DFT results

Task: estimate the optB88-vdW//rev-vdW-DF2 result for HCO on CH/Ir(111) at a precoverage of 5.8 CH/nm² (surface cell area 1.03 nm²) (remark: the same calculation in rev-vdW-DF2 missed its lab check on clean surfaces).
Answer: formation energy (gas-phase references: CH₄, H₂O, H₂) 1.42 eV and change in adsorption energy relative to the clean surface (positive = weaker binding) 0.32 eV

Task: estimate the harmonic transition-state theory on optB88-vdW//rev-vdW-DF2 result for the loss of one H atom from adsorbed CCHCHCHC to the Al/Co-terminated CoAl(110) surface, leaving CCHCHCC* and H* (remark: the same calculation in rev-vdW-DF2 missed its lab check on barriers).
Answer: log10 of the forward rate constant in s⁻¹ at 200 °C -5.7, log10 of the forward rate constant in s⁻¹ at 300 °C -2.4, log10 of the forward rate constant in s⁻¹ at 400 °C -0.1 and common logarithm of the rate constant of the back reaction in s⁻¹ per site, at 300 °C and unit coverages -0.5

Task: estimate the transition-state theory on rev-vdW-DF2//r2SCAN+rVV10 result for the reaction C11H19O2* + H2 → Hthd + H* at a full inhibitor layer of 2,2,6,6-tetramethyl-3,5-heptanedione (enol) (bound by Hthd + OH* → C11H19O2* + H2O; 1.4 per nm²) on amorphous SiO₂ with 4.1 OH/nm² (surface cell area 1.45 nm², p = 10 Pa) (remark: r2SCAN+rVV10 missed its lab check on layers' densities and losses; one patch of a glass that a learned potential made; the reference surface relaxed to a lower form; the slab has a lower form).
Answer: Arrhenius activation energy for reaction from the adsorbed state (250 °C) 1.87 eV, log k (base 10, k in s⁻¹) for the surface reaction from the adsorbed state at 250 °C -7.1, log10 of the reverse rate constant in s⁻¹ at 250 °C 0.4, Arrhenius activation energy of the gaseous product's desorption step, 250 °C 0.69 eV, log10(k_des/s⁻¹) of the gaseous product at 250 °C 11.3 and log10 of the reaction probability at 250 °C -21.0

Task: estimate the RPBE//rev-vdW-DF2 result for Mo(110) with adsorbed CH₂CO (remark: the same calculation in rev-vdW-DF2 missed its lab check on binding energies).
Answer: harmonic Gibbs free energy of adsorption at 10 Pa and 200 °C -0.49 eV, harmonic Gibbs free energy of adsorption at 10 Pa and 300 °C -0.22 eV and harmonic Gibbs free energy of adsorption at 10 Pa and 400 °C 0.06 eV

Q: What does CCSD(T)//ωB97X-D3(BJ) give for the gas-phase ion-pair formation e⁻ + IrMe2 → IrMe⁺ + CH3⁻ + e⁻ (remark: not checked against measurements)?
A: The thermochemical onset at 0 K is 10.88 eV.

Task: estimate the PBEsol on r2SCAN geometries result for Sb_Se at the (111) CTB in ZnSe (F4̄3m, No. 216) (rotation twin, q = -1) (remark: not checked against measurements).
Answer: dopant segregation energy at the site closest to the fault plane, taken from the side of the polar fault with the lower dopant energy, negative values meaning segregation is favored 0.008 eV and dopant segregation energy at the most favorable site near the fault, taken from the side of the polar fault with the lower dopant energy, negative values meaning segregation is favored 0.003 eV

Q: What does HSE06 on r2SCAN geometries give for a Zn atom (bonded to 4 O; to 5 O without the defect; 2.44 Å from the defect) at an O vacancy holding two H (charge +2; as one H on metal and a hydroxyl; the missing O was bonded to 1 In and 2 Zn; nearest metals Zn at 1.9 Å, In at 2.2 Å, Zn at 2.4 Å, In at 3.1 Å and Zn at 3.6 Å) in amorphous In-Ga-Zn-O (In:Ga:Zn = 2:1:3) (remark: such values missed their lab check; a learned potential made the glass)?
A: The ⁶⁷Zn quadrupole coupling constant (C_Q) is 51.8 MHz.

Q: What does rev-vdW-DF2//r2SCAN+rVV10 give for the reaction Mo(CO)6 → Mo(CO)5* + CO at a full inhibitor layer of trichloro(propyl)silane (bound by Si(nPr)Cl3 + H* → SiC3H7Cl2* + HCl; 2.6 per nm²), less one molecule per cell, on amorphous Si3N4 with 4.3 NH2 and 4.3 NH per nm² (1.16 nm² cell) (remark: not checked against measurements; its edge-sharing tetrahedra may be unusually reactive; one patch of a glass that a learned potential made; the slab has a lower form)?
A: The transition-state energy referenced to the reactants at infinite separation is 1.58 eV, the activation barrier relative to the adsorbed state is 2.02 eV, the transition-state destabilization by the inhibitor (positive if raised), inhibited minus uninhibited surface at their respective best sites is 0.92 eV, the reaction energy to the adsorbed products, relative to the separated reactants is 1.00 eV and the overall energy change of reaction from isolated reactants to isolated products is 1.12 eV.

Q: What does HISS give for C on O's site in monoclinic HfO2 (P21/c) (on the O site with 3 Hf neighbours at a mean 2.08 Å, net spin 1 μB at charge +3 and 0 μB at charge +2) (remark: it has rearranged away from the named sites; one charge is never the lowest (negative U); the spin is unsure; the host also self-traps holes; such values missed their lab check)?
A: The Eem for hole capture at q = +2 (vertical, if radiative) is 2.32 eV and the vertical photoionization energy for hole emission from charge state +3 is 4.80 eV.

Task: estimate the ωB97M-V//ωB97X-D3(BJ) result for the gas-phase reaction Si(CH3)3(OCH3) + cyclo[OSiH2OSiH2OSiH2OSiH2] → Si(CH3)3(OSiH2OSiH2OSiH2OSiH2OCH3) (second reactant: a molecular model of a siloxane ring of four Si; surface modeled: silica).
Answer: κ_Eck at 100 °C for the highest-lying TS 1, κ_Eck at 200 °C for the highest-lying TS 1, κ_Eck at 300 °C for the highest-lying TS 1 and κ_Eck at 400 °C for the highest-lying TS 1

Task: estimate the PBEsol (partly with r2SCAN force constants) + T-matrix and Boltzmann transport result for a phosphorus atom occupying a magnesium lattice site in MgO (defect charge +1, concentration 1e20 cm⁻³, carrier-phonon scattering not included) (remark: the same calculation in r2SCAN missed its lab check on dopants that give free carriers; the defect's scattering is probably a little low).
Answer: lattice thermal conductivity at 300 K with a boundary scattering length of 20 nm 16.1 W/m-K, lattice thermal conductivity at 300 K with a boundary scattering length of 100 nm 24.7 W/m-K and lattice thermal conductivity at 300 K with a boundary scattering length of 1000 nm 33.0 W/m-K

Q: What does RPBE on rescaled r2SCAN geometries give for an isolated 2.83 nm thick (110) slab of CuAl₂ (I4/mcm, No. 140) (slab of 27 atomic layers cleaved to leave Al 0.77 Å above the underlying Cu plane on each face)?
A: The density of states at the Fermi level is 0.366 states/(eV atom).

Q: What does r2SCAN on HSE06 geometries give for a nitrogen interstitial in GaN (charge 0, spin 1/2, about Cs symmetry, nucleus: Ga with 4 N at 1.90 to 1.93 Å, 1.9 Å from the atom with the most spin) (remark: the isotropic part lacks core polarization; in a test radical the isotropic part was over 25% off the all-electron value)?
A: The ⁶⁹Ga isotropic hyperfine coupling is -80.9 MHz and the axial hyperfine coupling constant b of ⁶⁹Ga (with A∥ = a + 2b) is -3.52 MHz.

Task: estimate the B2GP-PLYP-D3(BJ)//ωB97X-D3(BJ) result for electron-impact ion-pair formation from gas-phase HC₃N giving H⁺ and NCCC⁻ (parent molecule: cyanoacetylene) (remark: not checked against measurements).
Answer: thermochemical onset at 0 K 15.01 eV

Task: estimate the r2SCAN+rVV10 result for Cl/Cu(111) with 13.7 Cl atoms nm⁻² adsorbed on the originally clean surface (0.66 nm² surface cell) (remark: a rebuilt layer, which a real surface needn't reach).
Answer: mean QTAIM charge of added chlorine bonded to 3 neighbouring Cu, with at least one such neighbour more than 0.6 Å above it -0.55 e and mean Cl–Cu bond distance for added Cl coordinated to 3 Cu and lying more than 0.6 Å below at least one of them 2.338 Å

Q: What does PBEsol give for O atoms randomly occupying interstitial sites in IrSi (Pnma, No. 62) (3.0 defects per 100 lattice sites)?
A: The density of states at the Fermi level is 0.31 states/(eV atom).

Q: What does r2SCAN give for an extra Sn atom in amorphous sp²-bonded BN (q = +1, mean over supercells) (remark: the glass is a bond-switching model)?
A: The Bader charge on the tin (Sn) atom at the migration transition state is 0.97 e, the total magnetisation at the diffusion saddle point is 1 μ_B, the shortest interatomic distance to Sn at the migration transition state is 2.17 Å and the saddle-point strain energy of the amorphous network during migration is -0.67 eV.

Task: estimate the HSE06 result for interstitial F in α-GeTe (R3m) (remark: a lower state may be missing; a charge may not be stable; a further charge may be stable; this method missed its lab check).
Answer: highest stable defect charge state 1 e and lowest stable charge state -1 e

Q: What does r2SCAN+rVV10//rev-vdW-DF2 give for SiH₂CH₃(ads) on hex. MoSi₂(101̄1) (Si-term.) (remark: the same calculation in rev-vdW-DF2 missed its lab check; some starts fell apart, so it may be short-lived)?
A: The formation energy (gas-phase references: CH₄, SiH₄, H₂) is -0.76 eV.

Task: estimate the LAK on r2SCAN geometries result for an O atom (bonded to 2 In and 1 Ga; 3.40 Å from the defect) at interstitial H (charge +1; as a hydroxyl; nearest metals In at 2.7 Å, In at 2.7 Å, In at 2.7 Å, Ga at 3.0 Å and In at 3.3 Å) in amorphous oxide of In and Ga in the atomic ratio 1:1 (remark: such values missed their lab check; a learned potential made the glass).
Answer: ¹⁷O quadrupole coupling constant (C_Q) 5.04 MHz

Q: What does rev-vdW-DF2 give for oxygen interstitial in the subsurface region of Ta(110) (1.6 O atoms/nm², lowest-energy site 2.15–4.3 Å below the surface)?
A: The perpendicular height of oxygen measured from the outermost atoms of the clean surface is -3.39 Å, the shortest O–Ta distance is 2.03 Å and the Bader effective charge of O is -1.36 e.

Task: estimate the r2SCAN result for a Zn atom (with a share of the trapped electrons; neighbours O at 1.93, 1.95 and 2.08 Å; nearest metal Zn at 2.44 Å; 1.69 Å from the defect) at an O vacancy holding one H (charge -1; as H on metal; the missing O was bonded to 4 Zn; nearest metals Zn at 1.3 Å, Zn at 1.7 Å, Zn at 1.7 Å, Zn at 2.8 Å and In at 3.3 Å) in amorphous oxide of In and Zn in the atomic ratio 1:3 (remark: such values missed their lab check; a learned potential made the glass; it may ionize in a larger cell; metals trap two of the electrons, and in HSE06 such forms are almost never as stable as charge +1; includes a lasting rearrangement of the glass; the sign means little, as η is near 1).
Answer: ⁶⁷Zn quadrupole coupling constant (C_Q) 24.5 MHz and asymmetry ηQ of the quadrupole coupling tensor 0.97

Task: estimate the HSE06 on r2SCAN geometries result for an In atom (bonded to 5 O; to 6 O without the defect; 2.37 Å from the defect) at an O vacancy (charge +2; the missing O was bonded to 1 In, 1 Ga and 2 Zn; nearest metals In at 2.4 Å, Zn at 2.4 Å, Ga at 2.6 Å, Zn at 3.0 Å and Zn at 3.2 Å) in amorphous InGaZnO4 (cooled at 270 K/ps) (remark: such values missed their lab check, which had only other elements; a learned potential made the glass).
Answer: QCC C_Q for In-115 344 MHz

Task: estimate the r2SCAN result for 3C-SiC (F-43m) with Ga on 6.25% of the Si sites (3.0×10²¹ cm⁻³) (periodic array of neutral dopants, at the undoped r2SCAN lattice) (remark: the same calculation in HSE06 missed its lab check).
Answer: spin-orbit-induced change in the Drude effective mass of the dopant-free host with the same number of holes in rigid bands 0.0 %